Simulation summary

TiC(100)-supported Re_3 cluster (bare support) / r²SCAN+rVV10 (remark: this method missed its lab check; reactions weren't searched for, so a lower one may exist) / relative energy of the surface-bond-cleaving geometry versus the lowest-lying intact geometry -0.03 eV